orthorhombic ordered Sc0.4Ga0.6N (space group Imm2, no. 44)
functional: DFT (PBEsol)
Θ_D (elastic): 520.5 K